[DFT-r2SCAN] Ga3-coordinated O that takes the place of an As dangling-bond atom near the interface of HfO2 deposited on GaAs(110), 1.1 Å into GaAs from interface 2, bottom GaAs (110) face / HfO2 (remark: one site in one model; the defect moves or rebonds away from this site; not checked against measurements): passivation reaction energy (negative if exothermic) exchanging atoms with O2 molecules and grey As (Fermi level at mid-gap of GaAs) = -2.44 eV